Calculated properties

Task: estimate the PBEsol result for Mn3Ge [R-3m].
Answer: elastic stiffness constant C44 140.8 GPa, largest atomic spin magnetic moment 1.684 μB, Poisson's ratio (Hill) 0.354, polycrystalline longitudinal elastic wave velocity v_l 6.025 km s⁻¹, isotropic aggregate V_S 2.865 km s⁻¹ and θ_D^el 423.9 K
Experiment gives Mn3Ge (hexagonal, P63/mmc) an ordered moment of 2 μB (for Mn, neutron diffraction).

Task: estimate the MACE-MPA-0 (machine-learned potential) result for Mg2Pd2Ga3 [C2/m].
Answer: volume per atom 17.5 Å3/atom

Task: estimate the PET-OMat-S (machine-learned potential) result for Cd at the Bi position in ZrPd₆Bi [P4/mmm] (1 in every 4 substituted).
Answer: energy of substitution -0.89 eV

Q: What does BEEF-vdW give for a neutral Cu monovacancy (next to 6 Al and 4 Cu) in CoCu₅Al₄ [C2/m] (30-site supercell)?
A: The near-Fermi-level density of states (DOS, window half-width ≈ 0.4 eV) is 0.526 states/eV per atom, the degree of spin polarisation around E_F is -28.96 %, the net spin magnetisation per cell is 3.274 μB and the largest atomic spin magnetic moment is 1.085 μB.

Task: estimate the r2SCAN result for ZnGa₂Po₃Te [Cm] (remark: doubtful: the gap is so narrow that the bands may be inverted).
Answer: average electron effective mass 0.04 m0

Q: What does HSE06 give for Ti₄SnTe₈ [I4̄m2]?
A: The near-Fermi-level density of states (DOS, window half-width ≈ 0.4 eV) is 0.277 states/eV per atom, the degree of spin polarisation around E_F is 82.71 % and the largest atomic spin magnetic moment is 0.982 μB.

Q: What does LDA give for a (110)-oriented surface of Pb₅SSe₂Te₂ [I4mm] (8.8-Å-thick slab)?
A: The computed VBM–CBM gap is 0.78 eV.

Q: What does r2SCAN give for Bi substituting for Sb (next to 4 Ga) in Ga5AlAs4Sb2 [P3m1] (1 in 8)?
A: The energy of substitution is 0.64 eV.